Simulation summary

r²SCAN+rVV10 predicts that a Cl atom (bonded to Zr of the surface) of reacted MoO2Cl2 (split into ClMoO2 (on O and Zr) and Cl (on Zr)) on bare, unpassivated (001) surface of the monoclinic polymorph of ZrO2 (coverage = 0.93/nm2) (remark: the surface is metastable, as it has a lower form; other products may be lower) has a bond length Cl-Zr (to the surface) of 2.42 Å and a height above the adsorbate-free surface's top heavy atom of 1.5 Å.

ωB97X-D3(BJ) gives the gas-phase oxidative addition Ru(CO)3 + H2S → RuH(SH)(CO)3 a Hirshfeld charge on the Ru in the first reactant of 0.20 e, a S-H distance (reacting bond in the second reactant) of 1.34 Å, a S-H Mayer bond order (reacting bond in the second reactant) of 0.99 and a Hirshfeld charge on the S in the second reactant of -0.13 e.

ωB97M-V//ωB97X-D3(BJ) gives the gas-phase dissociation Ti(OMe)4(SMe2) → Ti(OMe)4 + Me2S (remark: not checked against measurements) a bond dissociation energy at 0 K of 0.31 eV.

r²SCAN + T-matrix predicts that interstitial Mo in zinc-blende GaAs (F-43m) (neutral) (remark: not checked against measurements) has a lowest resonant phonon-scattering frequency (sharp or broad, from the scattering phase shifts) of 3.6 THz.

r²SCAN+rVV10 predicts that polar Pca2₁ ZrO2 with cation-site Al and anion-site Cl fractions of 6.25% and 3.12% respectively (fully relaxed (zero stress), one Zr30Al2O62Cl2 SQS realization, single ferroelectric domain, Voigt axes 1 ∥ long lattice vector and 3 ∥ P counted from fluorite) (remark: not checked against measurements) has a piezoelectric constant e33 of -1.99 C/m², a piezoelectric constant e31 of -2.59 C/m², a piezoelectric constant e32 of -2.38 C/m², a piezoelectric constant e15 of -0.42 C/m² and a piezoelectric constant e24 of 0.56 C/m².

r2SCAN meta-GGA gives an O atom (bonded to 1 In and 2 Ga; 3.99 Å from the defect) at interstitial H (charge -1; as a hydroxyl; nearest metals Ga at 2.6 Å, Ga at 2.7 Å, Ga at 2.8 Å, Ga at 2.9 Å and Ga at 3.0 Å) in amorphous InGaO_x (In/Ga = 1/5) (remark: not checked against measurements; a learned potential made the glass; metals trap two of the electrons, and in HSE06 such forms are almost never as stable as charge +1; includes a lasting rearrangement of the glass; without the cell's charged background, about 0.2 eV higher per unit of positive charge; with the core hole its sign may differ) an initial-state O 1s binding-energy shift (relative to its element's mean in the defect-free film) of -0.05 eV and an initial-state O 1s binding-energy shift (relative to the same atom without the defect) of -0.13 eV.

rev-vdW-DF2 gives the band of the Ge-H stretch of GeH bonded to three Ge (2 modes per cell) beside the reacting site before the step BH3(g) → BH2* + H* (at two bonded surface atoms (bare Ge and bare Ge)) on Ge(110) slab with H atoms on the remaining surface sites (cell covering 1.4 square nanometres) (remark: not checked against measurements) an infrared intensity (per cell, field normal to the surface) of 31 km/mol.

r²SCAN+rVV10 gives the etch step CH3F(g) → CH3 (on 1 O) + F (on 2 Ga), with the surface's Ga-O parted (CH3F breaking its C-F bond) on clean β-Ga2O3(010) surface (computational cell spanning 1.37 nm² in the surface plane) (remark: the surface is metastable, as it has a lower form; charges from the smooth valence density) a Bader charge of the reacting Ga atom at the transition state of 1.88 e, a Bader charge of the reacting O atom at the transition state of -1.18 e, a Bader charge of the reacting C atom at the transition state of -0.04 e and a Bader charge of the reacting F atom at the transition state of -0.71 e.

DFT (PBEsol) gives the band of the C-H stretch of CH2 bonded to C and N (the higher in wavenumber of 2 such; 3 modes per cell) at the reacting site after the step N-H* + Hf(NEtMe)4 → N-Hf(NEtMe)3* + HNEtMe on Si(100)-(2×1), with one NH2 and one H on each dimer, and every NH2 on the same side of the row (1.2 nm² cell) (remark: the product may have lower forms) a harmonic wavenumber (intensity-weighted mean) of 2928 cm-1.

HSE06 hybrid DFT predicts that N on B's site in h-BN (P63/mmc) (net spin 0 μB at charge +2 and 1 μB at charge +1) has a transition level above valence band (+2/+1) of 0.23 eV and a transition level below conduction band (+2/+1) of 5.32 eV.

r²SCAN+rVV10 gives a C atom (in a molecule with no bond to the surface; bonded to 2 C; one of 2 alike) of intact adsorbed 3-hexyne on amorphous HfO2 surface at a coverage of 6.7 OH per nm² (coverage = 0.84/nm2) (remark: one small patch, and a learned potential made the glass) a shortest bond length C-C of 1.21 Å, a longest bond length C-C of 1.45 Å and a height above the adsorbate-free surface's top heavy atom of -0.8 Å.

rev-vdW-DF2 predicts that the CF3C(O)CC(CF3)O* → CF2C(O)CC(CF3)O* + F* step on the (001) face of Al/Cu-terminated η2-CuAl, indexed with b < c < a (remark: this method missed its lab check) has an activation barrier from the adsorbed reactant of 0.20 eV.

DFT-LDA predicts that perovskite SrHfO3 with 1 La and 1 K co-substituted on the Sr site in 8 formula units (min-energy config. found, stress = 0, SG Pm, axes apc ≤ bpc ≤ cpc) (remark: not checked against measurements; includes local shifts around the defects) has a mean polar displacement of Hf along a of 0.000 Å, a mean polar displacement of Hf along b of 0.008 Å, a mean polar displacement of Hf along c of 0.016 Å and an ionic polarization from formal charges of 4.3 μC/cm².

r2SCAN meta-GGA gives an O vacancy holding one H in amorphous In-Sn oxide (In:Sn = 1:1) (remark: a learned potential made the glass; not checked against measurements; the RPA puts such levels lower in energy; some of its traps are shallow in r2SCAN, and may ionise in a larger cell; leaves out sites that trap nothing; at some sites another trap is over 1 eV lower) a standard deviation over sites of the transition level (+1/-1) of 0.43 eV and a standard deviation over sites of the transition level (+1/-1, after any downhill hop at each charge) of 0.38 eV.

HSE06 on r²SCAN+rVV10 geometries gives antipolar orthorhombic (Pbca) HfO2 with Tb on 12.5% of the cation sites and compensating vacancies on 3.12% of the O sites (stress-free, one quasi-random Hf28Tb4O62 cell) (remark: not checked against measurements; 4f levels left out) a highest filled level relative to the polar Pca21 phase's (aligned at the anions) of -0.06 eV and a lowest empty level relative to the polar Pca21 phase's (aligned at the anions) of -0.03 eV.

r²SCAN with HSE06 band edges predicts that interstitial Au in α-TeO2 (P41212) (remark: a lower state may be missing; a further charge may be stable; the carriers may be the host's own) has a highest stable charge of 3 e and a lowest stable charge of -1 e.

ωB97M-V/SMD//B3LYP-D4 predicts that Y–O bond cleavage in Y(OH)F(H2O)-OY(OH)2(H2O) (a cluster model of Y2O3) by OH⁻ in aqueous solution (3 additional explicit water molecules, 1 M etchant, hydrolysis) (remark: this method missed its lab check; includes the metal's uptake of water; the metal may hold too few waters; forms with a further bridge, which can be much lower, were left out) has a Gibbs energy of the transition state relative to the separated reactants (Y-O breaks, 25 °C) of -54.3 kJ/mol and a Gibbs energy of the product complex relative to the separated reactants (25 °C) of -61.7 kJ/mol.

r²SCAN molecular dynamics gives the recoil ejection of SiCl from the surface of Si0.5Ge0.5(100)-(2×1) fully H-terminated on the dimers, with 1.6 Cl per nm² on former H sites (one run with SiCl recoiling as a unit at an initial 8.05 eV along the outward normal, bound to the surface by 3 Si–Ge bonds, its Si starting 1.94 Å below the uppermost atom, 1.22 nm² supercell at 0 K) a rise of the SiCl (at 10.32 fs) of 0.50 Å, a rise of the SiCl (at 23.74 fs) of 1.07 Å, a rise of the SiCl (at 36.57 fs) of 1.52 Å, a rise of the SiCl (at 54.17 fs) of 2.03 Å, a rise of the SiCl (at 73.97 fs) of 2.51 Å and a rise of the SiCl (at 98.17 fs) of 3.01 Å.

r²SCAN+rVV10 gives a SrTiO3–SrZrO3 perovskite superlattice with (001) orientation (monoclinic Pc, 1:3 cation planes per period, zero-stress geometry) (remark: not checked against measurements) an effective coordination number of Ti of 4.8, a largest displacement of Ti from its ideal site of 0.22 Å, a mean bond length of Zr of 2.088 Å, a shortest bond of Zr of 2.062 Å, an effective coordination number of Zr of 6 and a largest displacement of Zr from its ideal site of 0.10 Å.

transition-state theory with Eckart tunneling on PW6B95-D3(BJ)//ωB97X-D3(BJ) predicts that the gas-phase ligand exchange Rh(EtCp)(cod) + AlH3 → RhH(cod) + AlH2(EtCp) (cod: 1,5-cyclooctadiene) (remark: not checked against measurements; in ωB97M-V at 300 °C it's limited by the products' separation, so only an upper bound; one step's saddle wasn't found in DFT) has a log10 of the rate constant in cm³ molecule⁻¹ s⁻¹ (100 °C, high-pressure limit) of -22.5, a log10 of the rate constant in cm³ molecule⁻¹ s⁻¹ (200 °C, high-pressure limit) of -19.0, a log10 of the rate constant in cm³ molecule⁻¹ s⁻¹ (300 °C, high-pressure limit) of -16.8 and a log10 of the rate constant in cm³ molecule⁻¹ s⁻¹ (400 °C, high-pressure limit) of -15.3.

r2SCAN meta-GGA gives polar o-ZrO2 with 12.5% of the cations replaced by Y and 3.12% of the O sites left vacant as compensation (on a (111) polar-phase template at 0% epitaxial strain, in its own energetically favored orientation, one Zr28Y4O62 quasirandom configuration) (remark: not checked against measurements) a shortest edge of the pseudocubic cell of 5.118 Å, a middle edge of the pseudocubic cell of 5.173 Å and a longest edge of the pseudocubic cell of 5.294 Å.

PBE0-D3(BJ) on r²SCAN+rVV10 geometries gives the reaction Si-OH + CH3OH → Si-OCH3 + H2O of one molecule with one Si-OH bond in amorphous SiO2 with one OH group to six Si (modelled as Si36O75H6) (at one 1.62 Å bond picked for a low product, with the attacked Si bonded to 4 O, and the leaving O to 1 H and 1 Si at an angle of 115° to the bond) (remark: barely checked against measurements; the glass is a bond-switching model; probably about 0.2 eV too low, to judge by coupled cluster on molecules) a transition-state energy (relative to the free gas and the empty glass) of 1.09 eV and an activation barrier (from the molecule's lowest state beside the bond) of 1.72 eV.

HSE06 on r²SCAN geometries predicts that a Zn atom (bonded to 5 O at 1.96 to 2.47 Å) in amorphous In-Ga-Zn oxide (In:Ga:Zn = 3:2:1) (defect-free, quenched sample 4) (remark: such values missed their lab check; a learned potential made the glass) has a quadrupole coupling C_Q of ⁶⁷Zn of 12.7 MHz.

HSE06 on r²SCAN geometries predicts that an O atom (bonded to 3 Ga; 2.38 Å from the defect) at interstitial H (charge -1; as H on metal; nearest metals Ga at 1.6 Å, Ga at 1.7 Å, Ga at 2.8 Å, Ga at 3.0 Å and Ga at 3.1 Å) in amorphous GaZnO_x (Ga/Zn = 5/1) (remark: such values missed their lab check; a learned potential made the glass; usually not the lowest form at this charge) has a quadrupole coupling C_Q of ¹⁷O of 5.18 MHz.